DFT results

conversion of aqueous [Au(H2O)2]⁺ and C5H7O2⁻ into dissolved [Au(C5H7O2)(H2O)] plus H2O, ligand, in any protonation state: acetylacetonate / ωB97M-V/C-PCM//B3LYP-D4 with no outer waters (remark: the same calculation in ωB97M-V/SMD missed its lab check) / log10 of the complex formation constant at 25 °C: 23.5
TeO⁺ + OH + 2e⁻ channel in electron ionization of gas-phase TeO(OH) / B2GP-PLYP-D3(BJ)//ωB97X-D3(BJ) (remark: not checked against measurements) / thermochemical threshold at 0 K: 11.80 eV
free-standing (110)-cut slab of CaF₂-type CeO2 (Fm-3m) containing 8 cation planes, 2 O replaced by NH on each surface per 42 Å² cell / r2SCAN+rVV10 (remark: not checked against measurements; sensitive to the arrangement of H; the k-mesh can miss a band edge) / average bulk-based EA of the two surfaces: 3.33 eV
amorphous SiO2 with 4.1 OH per nm², band of the C-C stretch of CH bonded to two C and Hf (the higher in wavenumber of 2 such; 2 modes per cell) at the reacting site after the step O-H* + O-Hf(C5H5)(NMe2)2* → (O)2Hf(C5H5)(NMe2)* + HNMe2 (earlier: HfCp(NMe2)3 binds at O-H and loses NMe2 as HNMe2), 1.5 nm² cell / r2SCAN+rVV10 (remark: such values missed their lab check in r2SCAN+rVV10; one small patch, and a learned potential made the glass; the product may have lower forms) / harmonic band position averaged over modes with intensities as weights: 1390 1/cm / ω_harm (D in place of H): 1361 1/cm
the reaction cyclo[CCCH2CH2CH(O)CH]* → CCH2CH2CH(O)CHC* on Ru(0001) / r2SCAN+rVV10//rev-vdW-DF2 (remark: the same calculation in rev-vdW-DF2 missed its lab check) / activation energy from the adsorbed reactant: 0.35 eV
hydrogenated amorphous silicon carbonitride (SiCN:H) with 21% H (modelled as Si46N32C26H28), reaction Si-C + NH3 → Si-NH2 + H-C of one molecule with one Si-C bond, at one 1.91 Å bond picked for a low product, with the attacked Si bonded to 2 N and 2 C, and the leaving C to 1 H and 3 Si at angles of 84°, 114° and 122° to the bond / transition-state theory on r2SCAN+rVV10 (remark: not checked against measurements; the glass is a bond-switching model; no tunnelling or back reaction) / common logarithm of the preexponential factor A in s⁻¹ (T = 25 °C, zero-point contribution included): 14.0 / common logarithm of the preexponential factor A in s⁻¹ (T = 400 °C, zero-point contribution included): 13.3 / common logarithm of the preexponential factor A in s⁻¹ (T = 900 °C, zero-point contribution included): 13.2
gas-phase ion-pair formation e⁻ + Mg(OEt) → Mg⁺ + OEt⁻ + e⁻ / ωB97M-V//ωB97X-D3(BJ) (remark: not checked against measurements) / thermochemical threshold at 0 K: 8.35 eV
Σ29 (423)[11-2] symmetric tilt grain boundary in fcc Rh / LAK + Landauer transport (remark: the same calculation in r2SCAN missed its lab check) / ASR (area-specific resistance): 0.391 fΩ m² / R̄: 47.2 % / Landauer conductance divided by cross-sectional area: 1.208 ×10¹⁵ S/m²
the aqueous cleavage of the Si-H bond of SiH(SiH3)2-H (a cluster model of silicon) by OH⁻, 1 further explicit water, etchant at 1 mol/L, associative path / r2SCAN-D4/SMD//B3LYP-D4 (remark: this method missed its lab check; with so few waters the separated reactants lie too high, so the etchant seems too reactive) / ΔG of the reactant complex vs. separated reactants (25 °C): 24.5 kJ mol⁻¹ / free energy of the Si–O bond-forming transition state TS1 relative to the isolated reactants at 25 °C: 34.1 kJ mol⁻¹ / Gibbs free energy of the intermediate (adduct) relative to the separated reactants at 25 °C: 6.2 kJ mol⁻¹ / ΔG(TS2, Si–H cleavage + H transfer) vs. separated reactants at 25 °C: 38.9 kJ mol⁻¹ / free energy of the product complex with respect to the isolated reactants at 25 °C: -69.0 kJ mol⁻¹
bare Cu(111) surface, tetrakis(dimethylamido)hafnium adsorbed on a full inhibitor layer of ethanethiol (bound by EtSH → C2H5S* + ½ H2; 6.1 per nm²), less one molecule per cell,, 1.48 nm² surface unit cell / rev-vdW-DF2//r2SCAN+rVV10 (remark: not checked against measurements) / energy of molecular adsorption, with negative values meaning bound: -0.63 eV
aqueous conversion of [LaF4(H2O)3]⁻ (capped octahedral, singlet) to [LaF4(H2O)]⁻ (trigonal bipyramidal, singlet), H₂O(l) used to balance the equation / ωB97M-V/SMD//B3LYP-D4 with 12 explicit outer waters and a learned potential's vibrations (remark: not checked against measurements; unsure by about 10 kJ/mol) / standard Gibbs energy change at 25 °C: 36.0 kJ mol⁻¹
EtSH adsorbed on hydroxylated monoclinic HfO2(-111), with 2.3 terminal OH, 2.3 bridging OH and 2.3 H2O per nm², adsorbed without dissociation, 0.76/nm² / r2SCAN+rVV10 / net QTAIM charge of the adsorbate: 0.06 e / vacuum level shift upon adsorption: -0.36 eV
LuNi2B2C (I4/mmm), r2SCAN lattice parameters and atomic positions / HSE06 + Boltzmann transport with a constant relaxation time (remark: the same calculation in r2SCAN missed its lab check on Hall coefficients for a constant mean free path) / ordinary Hall effect (OHE) coefficient in a weak a-axis magnetic field at 295 K (negative for electrons): -1.46 ×10⁻¹⁰ m³/C / ordinary Hall resistivity per unit field ρ_H/B at 295 K for weak B along c (negative for electron-like conduction): -1.51 ×10⁻¹⁰ m³/C / directional mean of the ordinary Hall coefficient for ω_cτ ≪ 1 at 295 K (R_H < 0 for electrons): -1.48 ×10⁻¹⁰ m³/C
gas-phase reaction Cu(dmap)2 → Cu(dmap) + dmap, dmap: 1-dimethylamino-2-propoxide / optB88-vdW//PBE0-D3(BJ) (remark: not checked against measurements) / reaction enthalpy Δ_rH at T = 298 K: 312.8 kJ mol⁻¹
cubic zinc-blende GaN with 4.17% of the cations substituted by Zn and 4.17% by Ti, no applied stress, one SQS realization with cell contents Ga44Zn2Ti2N48 / HSE06 on r2SCAN+rVV10 geometries (remark: not checked against measurements) / energy above the wurtzite phase: 27.4 meV per formula unit
gas-phase ion-pair process e⁻ + SnH2(OH)2 → SnH2(OH)⁺ + OH⁻ + e⁻ / CCSD(T)//ωB97X-D3(BJ) (remark: not checked against measurements) / thermochemical threshold at 0 K: 9.72 eV
W (Im-3m), interstitial F, most stable site, F next to 4 W, F taken from F2 gas / r2SCAN+rVV10 on rescaled r2SCAN geometries (remark: not checked against measurements) / solution energy without ZPE correction: 2.84 eV / dissolution energy with r2SCAN zero-point correction: 2.90 eV
the third transition state in the aqueous cleavage of the Si-N bond of SiF3-N(SiH3)2 (a cluster model of silicon nitride) by water (helped by H3PO4), 3 further explicit waters, etchant at 1 mol/L, associative path; at this point: H transfer / ωB97M-V/SMD//B3LYP-D4 / bond order (Wiberg) of the Si–N linkage to the departing fragment: 0.59 / intrinsic atomic orbital (IAO) charge on the Si center: 1.97 e / intrinsic atomic orbital (IAO) charge of the departing nitrogen: -1.22 e
a-InGaZnO4 at a low density of 4.75 g/cm³, O atom (bonded to 2 In, 1 Ga and 1 Zn; to 1 In, 1 Ga and 2 Zn without the defect; 2.63 Å from the defect) at interstitial H (charge -1; as a hydroxyl; nearest metals Zn at 2.4 Å, In at 2.7 Å, In at 2.8 Å, Zn at 2.9 Å and In at 2.9 Å) / LAK on r2SCAN geometries (remark: such values missed their lab check; a learned potential made the glass; metals trap two of the electrons, and in HSE06 such forms are almost never as stable as charge +1; includes a lasting rearrangement of the glass) / electric quadrupole coupling constant C_Q of the O-17 nucleus: 1.91 MHz
aqueous-phase Si–N bond breaking by H3PO4 in silicon nitride modeled by the Si(NH2)(OH)2-NH2 cluster, 3 additional explicit H₂O, etchant at 1 mol L⁻¹, associative reaction path / LC-ωPBE-D3(BJ)/SMD//B3LYP-D4 (remark: this method missed its lab check) / free energy of the product complex with respect to the isolated reactants at 25 °C: -105.2 kJ mol⁻¹
reaction Ti(N(CH3)2)2Cl* + Al(CH3)3Cl* → Ti(N(CH3)2)2(CH3)Cl* + Al(CH3)2Cl* on Al-terminated γ-TiAl(110) / harmonic transition-state theory on optB88-vdW//rev-vdW-DF2 (remark: the same calculation in rev-vdW-DF2 missed its lab check on barriers; only an estimate, as no saddle converged) / 300 °C reverse rate constant per site at unit coverages, log10(k/s⁻¹): -1.4
SrTiO3 perovskite (1 Ti_Sr + 1 Sr vacancy per 8 f.u.), unstressed, most stable arrangement identified, Pm space group, pseudo-cubic notation with a ≤ b ≤ c / DFT (LDA) (remark: not checked against measurements; functionals give different space groups) / lattice parameter a: 3.810 angstrom / b: 3.821 angstrom / unit-cell dimension c: 3.907 angstrom / volume per f.u.: 56.85 Å³ / mean octahedron–anion–octahedron bond angle: 162.1 degrees / maximum angular distortion of the unit cell from 90°: 1.2 degrees
missing Si atom close to the Si3N4/Si(001) heterointerface, d = 9.3 Å into Si from interface 2, 4 bonded Si neighbours / HISS (remark: one site in one model; a nearby site is lower; a lower state of another sort isn't counted; the same calculation in HSE06 missed its lab check) / U_eff = E(q+1) + E(q−1) − 2E(q) at q = +1: 0.40 eV
Ir(CH3NC(CH2)NCH3) adsorbed on Si-terminated IrSi(011) (axes b < a < c) / rev-vdW-DF2 (remark: this method missed its lab check) / formation energy referenced to solid Ir and gas-phase CH4, NH3 and H2: 3.90 eV